First-principles data

## HfZrPtS3Se3 in Cm
r2SCAN meta-GGA results
remark: doubtful
extinction coefficient at 589 nm: 1.281

## Ag2HfWO6 in R3
HSE06 hybrid DFT results
extinction coefficient at 589 nm: 0.000
refractive index at 193 nm: 2.109

## Hf2Ga3 in Cmcm
DFT (PBEsol) results
remark: doubtful: two programs disagree under PBEsol
extinction coefficient at 589 nm: 2.700

## H6FeO3F3 in R3m
HSE06 hybrid DFT results
remark: not the ground state
extinction coefficient at 589 nm: 0.000

## WMo2Si2C5 in P3m1
r2SCAN meta-GGA results
remark: doubtful: two programs disagree under PBEsol
extinction coefficient at 589 nm: 2.178

## WSn2O6 in P42/mnm
r2SCAN meta-GGA results
remark: doubtful
extinction coefficient at 589 nm: 1.100

## Hg3MgS2Se2 in Cmm2
DFT (PBEsol) results
remark: doubtful: two programs disagree under PBEsol
extinction coefficient at 589 nm: 0.738

## niobium monoarsenide in Pnma, on the lattice of MoAs
DFT (PBEsol) results
remark: doubtful: two programs disagree under PBEsol
extinction coefficient at 589 nm: 2.435